HSE06 hybrid DFT predicts that oxygen interstitial close to the amorphous HfO2/amorphous In2O3 interface (3.1 Å inside a-HfO2 from interface 1, Hf coordination number 3 (q = 0) and 3 (q = -2)) (remark: one site in one model; shallow levels aren't counted; includes a wider rearrangement of the stack; the defect moves or rebonds away from this site; its depth differs with its charge) has a thermodynamically stable charge state with EF at the valence band maximum of amorphous In2O3 of 0.00 e and a charge state of lowest formation energy at the conduction band minimum of amorphous In2O3 of -2 e.